First-principles data

Ag$_{2}$PS$_{4}$ (I$\bar{4}$2m, no. 121)
functional: PET-OMat-S (machine-learned potential)
lowest Γ-point phonon frequency excluding acoustic modes (imaginary reported as negative): 15.73 cm⁻¹

TiB$_{3}$N$_{4}$ (Pm, no. 6)
functional: GGA-PBEsol
lowest Γ-point phonon frequency excluding acoustic modes (imaginary reported as negative): 201.4 cm⁻¹

PbCdSn2Sb4 (I-4), +1.6% biaxial strain in the (001) plane
functional: GGA-PBEsol
lowest Γ-point phonon frequency excluding acoustic modes (imaginary reported as negative): 18.62 cm⁻¹

CaLuLiS$_{3}$ (C2/m, no. 12)
functional: GGA-PBEsol
lowest Γ-point phonon frequency excluding acoustic modes (imaginary reported as negative): 70.07 cm⁻¹
⟨ε$_{∞}$⟩: 6.140
n$_{avg}$ (long-wavelength limit, mean over directions): 2.478

Al$_{4}$N$_{3}$P (Pm, no. 6), (001)-plane biaxial strain: +3%, cell clamped out of plane
functional: HSE
lowest Γ-point phonon frequency excluding acoustic modes (imaginary reported as negative): 173.5 cm⁻¹

Li$_{2}$MgBr$_{4}$ (Cmmm, no. 65), sheared by +2.25% between the [100] and [001] axes
functional: HSE
lowest Γ-point phonon frequency excluding acoustic modes (imaginary reported as negative): 60.14 cm⁻¹

La$_{2}$InAl (P4/mmm, no. 123)
functional: HSE
lowest Γ-point phonon frequency excluding acoustic modes (imaginary reported as negative): 79.65 cm⁻¹

CaInMnF$_{6}$ (P312, no. 149)
functional: SevenNet-l3i5 (machine-learned potential)
remark: doubtful: it relaxed to a cell whose proportions differ from the given one's by over 8%
lowest Γ-point phonon frequency excluding acoustic modes (imaginary reported as negative): 61.26 cm⁻¹

Fr$_{2}$Au$_{6}$Se$_{3}$S (Cm, no. 8)
functional: GGA-PBEsol
lowest Γ-point phonon frequency excluding acoustic modes (imaginary reported as negative): 14.66 cm⁻¹

CaMgTl$_{2}$ (Fm$\bar{3}$m, no. 225)
functional: GGA-PBEsol
lowest Γ-point phonon frequency excluding acoustic modes (imaginary reported as negative): 63.02 cm⁻¹

Sr$_{2}$AuO$_{4}$ (I4/mmm, no. 139)
functional: HSE
lowest Γ-point phonon frequency excluding acoustic modes (imaginary reported as negative): 73.76 cm⁻¹

Be4CdTe5 (I-4m2), +1.6% uniaxial strain along [001], other dimensions held
functional: PET-OMat-S (machine-learned potential)
lowest Γ-point phonon frequency excluding acoustic modes (imaginary reported as negative): 42.53 cm⁻¹

Ga$_{2}$Al$_{2}$BP$_{5}$ (R3m, no. 160)
functional: r²SCAN
lowest Γ-point phonon frequency excluding acoustic modes (imaginary reported as negative): 69.67 cm⁻¹

WNbCSn (P$\bar{6}$m2, no. 187)
functional: PET-MAD-S 1.6 (machine-learned potential)
lowest Γ-point phonon frequency excluding acoustic modes (imaginary reported as negative): 55.82 cm⁻¹

In$_{2}$B$_{2}$PSbAs$_{2}$ (Pm, no. 6)
functional: r²SCAN
remark: doubtful: the k-mesh, or the interpolation on it, may be too coarse
lowest Γ-point phonon frequency excluding acoustic modes (imaginary reported as negative): 58.31 cm⁻¹

SnGe$_{5}$C$_{2}$ (Cmm2, no. 35)
functional: LDA
lowest Γ-point phonon frequency excluding acoustic modes (imaginary reported as negative): 88.26 cm⁻¹

Si$_{3}$C$_{2}$ (Cm, no. 8), -1.6% biaxial strain parallel to (001)
functional: r²SCAN
lowest Γ-point phonon frequency excluding acoustic modes (imaginary reported as negative): 164.7 cm⁻¹

Cs$_{3}$Sc$_{2}$AlSb$_{3}$H$_{3}$ (R3, no. 146)
functional: r²SCAN
lowest Γ-point phonon frequency excluding acoustic modes (imaginary reported as negative): 39.92 cm⁻¹
⟨ε$_{∞}$⟩: 5.809
n$_{avg}$ (long-wavelength limit, mean over directions): 2.410

TiAlC2 (P4/mmm)
functional: PET-OMat-S (machine-learned potential)
lowest Γ-point phonon frequency excluding acoustic modes (imaginary reported as negative): 226.9 cm⁻¹

CsLiZnS$_{2}$ (I$\bar{4}$m2, no. 119)
functional: r2SCAN+D3(BJ)
lowest Γ-point phonon frequency excluding acoustic modes (imaginary reported as negative): 68.75 cm⁻¹
⟨ε$_{∞}$⟩: 4.285
n$_{avg}$ (long-wavelength limit, mean over directions): 2.070
optical anisotropy Δn (n$_{e}$ − n$_{o}$): -0.117

Gd$_{2}$O$_{3}$ (C2/m, no. 12), with the lattice vectors of In$_{2}$O$_{3}$
functional: r²SCAN
lowest Γ-point phonon frequency excluding acoustic modes (imaginary reported as negative): 52.30 cm⁻¹

Mg$_{3}$Hg$_{3}$Se$_{2}$S$_{4}$ (Cm, no. 8)
functional: HSE
lowest Γ-point phonon frequency excluding acoustic modes (imaginary reported as negative): 28.52 cm⁻¹

AuAgCl6 (R-3), -1.5% biaxial strain in the (0001) plane
functional: N12
lowest Γ-point phonon frequency excluding acoustic modes (imaginary reported as negative): 72.86 cm⁻¹

SrAg$_{5}$Cd (I$\bar{4}$m2, no. 119)
functional: GGA-PBEsol
lowest Γ-point phonon frequency excluding acoustic modes (imaginary reported as negative): 64.49 cm⁻¹
basal-plane ρ$_{e}$-ph at 300 K: 9.615 μΩ-cm
c-axis electron-phonon resistivity at 300 K: 13.08 μΩ-cm
electron-phonon coupling constant λ: 0.282
mean free path of electrons at 300 K: 15.64 nm